{"formula": "CsTiO6I", "sg": "P312", "case": "neutral O vacancy, 27-atom cell, from the pure elements", "xc": "DFT (r2SCAN)", "E_f [eV]": 1.57}
{"formula": "MgCd4HgTe6", "sg": "Cm, #8", "case": "neutral Mg self-interstitial, 36-atom supercell, referenced to the pure elements", "xc": "DFT (r2SCAN)", "E_f [eV]": -0.35}
{"formula": "YGa6Al", "sg": "P4/mmm", "case": "neutral C interstitial, 64-atom cell, from the pure elements", "xc": "PET-OMAD-S (machine-learned potential)", "E_f [eV]": 1.49}
{"formula": "Ru2RhPt", "sg": "P4mm, #99", "case": "neutral Ru vacancy defect (next to 4 Rh and 8 Ru), 32-atom supercell, referenced to the pure elements", "xc": "SG4", "remark": "doubtful: it includes the strain energy of another functional's geometry", "E_f [eV]": 3.18}